monoclinic hafnium dioxide (P2_1/c), (C_O + S_O) complex, charge +1, at a 3-fold site of O, C1 symmetry / RPBE at r2SCAN's lattice / length of the defect's C-S bond: 1.731 Å